| Compound | Space group | Method | Remark | Result |
|---|---|---|---|---|
| Ba₂SrY₂Cu₂PtO₁₀ | C2/m | r2SCAN+U | without scattering by spins | a-axis lattice thermal conductivity κ_lat at 300 K (r2SCAN+U, phonon BTE) 3.70 W/(m·K); r2SCAN+U phonon thermal conductivity in the b direction at 300 K from the Boltzmann transport equation 4.47 W/(m·K); phonon thermal conductivity in the c direction at 300 K from the BTE with r2SCAN+U force constants 3.79 W/(m·K); maximum directional κL at 300 K from the r2SCAN+U phonon Boltzmann transport equation 4.47 W/(m·K); r2SCAN+U BTE mean phonon thermal conductivity at 300 K neglecting phonon-isotope scattering 3.89 W/(m·K) |
| NaV(HAsO₄)(AsO₄) | Pc | r2SCAN+U | without scattering by spins | a-axis lattice thermal conductivity κ_lat at 300 K (r2SCAN+U, phonon BTE) 3.05 W/(m·K); r2SCAN+U phonon thermal conductivity in the b direction at 300 K from the Boltzmann transport equation 2.14 W/(m·K); phonon thermal conductivity in the c direction at 300 K from the BTE with r2SCAN+U force constants 2.08 W/(m·K); maximum directional κL at 300 K from the r2SCAN+U phonon Boltzmann transport equation 3.08 W/(m·K); r2SCAN+U BTE mean phonon thermal conductivity at 300 K neglecting phonon-isotope scattering 2.30 W/(m·K) |
| spinel Cu₂GeO₄ | I4₁/amd | r2SCAN+U | without scattering by spins | a-axis lattice thermal conductivity κ_lat at 300 K (r2SCAN+U, phonon BTE) 25.51 W/(m·K); r2SCAN+U phonon thermal conductivity in the b direction at 300 K from the Boltzmann transport equation 25.51 W/(m·K); phonon thermal conductivity in the c direction at 300 K from the BTE with r2SCAN+U force constants 6.47 W/(m·K); maximum directional κL at 300 K from the r2SCAN+U phonon Boltzmann transport equation 25.51 W/(m·K); r2SCAN+U BTE mean phonon thermal conductivity at 300 K neglecting phonon-isotope scattering 19.51 W/(m·K) |
| CuTiO₃ | P1̄ | r2SCAN+U | without scattering by spins | a-axis lattice thermal conductivity κ_lat at 300 K (r2SCAN+U, phonon BTE) 9.08 W/(m·K); r2SCAN+U phonon thermal conductivity in the b direction at 300 K from the Boltzmann transport equation 8.49 W/(m·K); phonon thermal conductivity in the c direction at 300 K from the BTE with r2SCAN+U force constants 9.41 W/(m·K); maximum directional κL at 300 K from the r2SCAN+U phonon Boltzmann transport equation 10.12 W/(m·K); r2SCAN+U BTE mean phonon thermal conductivity at 300 K neglecting phonon-isotope scattering 8.09 W/(m·K) |
| Mg₂NiNb₂O₈ | C2/c | r2SCAN+U | without scattering by spins | a-axis lattice thermal conductivity κ_lat at 300 K (r2SCAN+U, phonon BTE) 5.24 W/(m·K); r2SCAN+U phonon thermal conductivity in the b direction at 300 K from the Boltzmann transport equation 5.47 W/(m·K); phonon thermal conductivity in the c direction at 300 K from the BTE with r2SCAN+U force constants 6.94 W/(m·K); maximum directional κL at 300 K from the r2SCAN+U phonon Boltzmann transport equation 7.09 W/(m·K); r2SCAN+U BTE mean phonon thermal conductivity at 300 K neglecting phonon-isotope scattering 5.91 W/(m·K) |
| Mg₂Mn₃O₈ | P6₃mc | r2SCAN+U | without scattering by spins | a-axis lattice thermal conductivity κ_lat at 300 K (r2SCAN+U, phonon BTE) 23.71 W/(m·K); r2SCAN+U phonon thermal conductivity in the b direction at 300 K from the Boltzmann transport equation 23.71 W/(m·K); phonon thermal conductivity in the c direction at 300 K from the BTE with r2SCAN+U force constants 10.44 W/(m·K); maximum directional κL at 300 K from the r2SCAN+U phonon Boltzmann transport equation 23.71 W/(m·K); r2SCAN+U BTE mean phonon thermal conductivity at 300 K neglecting phonon-isotope scattering 19.42 W/(m·K) |
| Mg₄VO₅ | I4/m | r2SCAN+U | without scattering by spins | a-axis lattice thermal conductivity κ_lat at 300 K (r2SCAN+U, phonon BTE) 33.12 W/(m·K); r2SCAN+U phonon thermal conductivity in the b direction at 300 K from the Boltzmann transport equation 33.12 W/(m·K); phonon thermal conductivity in the c direction at 300 K from the BTE with r2SCAN+U force constants 34.32 W/(m·K); maximum directional κL at 300 K from the r2SCAN+U phonon Boltzmann transport equation 34.32 W/(m·K); r2SCAN+U BTE mean phonon thermal conductivity at 300 K neglecting phonon-isotope scattering 35.25 W/(m·K) |
| BaCr₂O₆ | Cmcm | r2SCAN+U | without scattering by spins | a-axis lattice thermal conductivity κ_lat at 300 K (r2SCAN+U, phonon BTE) 0.82 W/(m·K); r2SCAN+U phonon thermal conductivity in the b direction at 300 K from the Boltzmann transport equation 1.10 W/(m·K); phonon thermal conductivity in the c direction at 300 K from the BTE with r2SCAN+U force constants 3.80 W/(m·K); maximum directional κL at 300 K from the r2SCAN+U phonon Boltzmann transport equation 3.80 W/(m·K); r2SCAN+U BTE mean phonon thermal conductivity at 300 K neglecting phonon-isotope scattering 1.93 W/(m·K) |
| Sr₅Cu₂O₈ | I4/mmm | r2SCAN+U | - | a-axis lattice thermal conductivity κ_lat at 300 K (r2SCAN+U, phonon BTE) 4.52 W/(m·K); r2SCAN+U phonon thermal conductivity in the b direction at 300 K from the Boltzmann transport equation 4.52 W/(m·K); phonon thermal conductivity in the c direction at 300 K from the BTE with r2SCAN+U force constants 5.40 W/(m·K); maximum directional κL at 300 K from the r2SCAN+U phonon Boltzmann transport equation 5.40 W/(m·K); phonon mean free path at 50% cumulative lattice thermal conductivity at 300 K (BTE, r2SCAN+U) 21.3 nm; r2SCAN+U BTE mean phonon thermal conductivity at 300 K neglecting phonon-isotope scattering 4.83 W/(m·K) |
| Mn₂V₃O₈ | C2/m | r2SCAN+U | without scattering by spins | a-axis lattice thermal conductivity κ_lat at 300 K (r2SCAN+U, phonon BTE) 5.16 W/(m·K); r2SCAN+U phonon thermal conductivity in the b direction at 300 K from the Boltzmann transport equation 5.01 W/(m·K); phonon thermal conductivity in the c direction at 300 K from the BTE with r2SCAN+U force constants 6.84 W/(m·K); maximum directional κL at 300 K from the r2SCAN+U phonon Boltzmann transport equation 6.85 W/(m·K); r2SCAN+U BTE mean phonon thermal conductivity at 300 K neglecting phonon-isotope scattering 5.55 W/(m·K) |
| BiNiO3 | P-1 | r2SCAN+U | without scattering by spins | a-axis lattice thermal conductivity κ_lat at 300 K (r2SCAN+U, phonon BTE) 3.52 W/(m·K); r2SCAN+U phonon thermal conductivity in the b direction at 300 K from the Boltzmann transport equation 3.03 W/(m·K); phonon thermal conductivity in the c direction at 300 K from the BTE with r2SCAN+U force constants 3.04 W/(m·K); maximum directional κL at 300 K from the r2SCAN+U phonon Boltzmann transport equation 3.89 W/(m·K); r2SCAN+U BTE mean phonon thermal conductivity at 300 K neglecting phonon-isotope scattering 3.22 W/(m·K) |
| MgMo₂O₄ | Fd3̄m | r2SCAN+U | without scattering by spins | a-axis lattice thermal conductivity κ_lat at 300 K (r2SCAN+U, phonon BTE) 30.70 W/(m·K); r2SCAN+U phonon thermal conductivity in the b direction at 300 K from the Boltzmann transport equation 30.70 W/(m·K); phonon thermal conductivity in the c direction at 300 K from the BTE with r2SCAN+U force constants 30.70 W/(m·K); maximum directional κL at 300 K from the r2SCAN+U phonon Boltzmann transport equation 30.70 W/(m·K); r2SCAN+U BTE mean phonon thermal conductivity at 300 K neglecting phonon-isotope scattering 33.25 W/(m·K) |